First-principles data

TlScSe2 in R-3m
functional: r²SCAN+rVV10
lowest zone-center optical phonon frequency: 48 1/cm
maximum zone-center phonon frequency with LO-TO splitting: 296 1/cm

tetragonal K2SeBr2Cl4 in I4/m, tetragonal
functional: r²SCAN+rVV10
ΔEf: -1.25 eV/atom

rhombohedral Li2CoRhO4 in R-3m, rhombohedral, treated as non-magnetic
functional: r²SCAN+rVV10
volume: 8.6 A^3/atom

rhombohedral CaB8O6 in R-3m, rhombohedral
functional: DFT (r2SCAN)
ΔEf: -1.74 eV/atom

tetragonal CaRe2Si2 in I4/mmm, tetragonal
functional: DFT-PBEsol
min. plasma freq. over all directions: 1.78 eV
intraband plasma frequency maximised over crystal directions: 5.04 eV
r.m.s. velocity on the Fermi surface: 4.42 10⁵ m/s
ρλ product: 12.7 10⁻¹⁶ Ω m²
best-axis ρλ product: 9.2 10⁻¹⁶ Ω m²
worst-axis ρλ product: 53.7 10⁻¹⁶ Ω m²

LiAs in P21/c
functional: an optimally tuned hybrid with spin-orbit coupling
computed band gap: 1.01 eV

tetragonal SrPd2Ge2 in I4/mmm, tetragonal
functional: DFT (r2SCAN)
electron-phonon resistivity at 300 K: 30.5 uOhm cm

tetragonal Li3PtH3 in P4/mmm, tetragonal
functional: DFT (r2SCAN)
intraband plasma frequency maximised over crystal directions: 4.45 eV
r.m.s. velocity on the Fermi surface: 7.86 10⁵ m/s
ρλ product: 31.6 10⁻¹⁶ Ω m²
best-axis ρλ product: 21.2 10⁻¹⁶ Ω m²
current spin polarization P (majority minus minority): 0.0 %